Calculations on hexagonal dimanganese phosphide with DFT (r2SCAN) yield an unscreened Drude plasma energy of 2.55 eV, a lowest plasmon frequency of 21.24 eV, an αs (opaque sample) of 45 %, a daylight transmission at 10 nm thickness of 25 % and an average interband ε₂ between 800 and 2500 nm of 37.